DFT results

At the DFT (PBEsol) level, ZrTiO4 in P-42_1m (remark: doubtful) shows a mean electron mass of 1.18 electron masses.
According to MEAM (force field), MnFe6 in C2/m (under uniaxial strain of +3% in the [010] direction) (remark: not the ground state) has an energy relative to the unstrained cell of 3.110 meV/atom and a uniaxial stress, positive in tension of 2.144 GPa.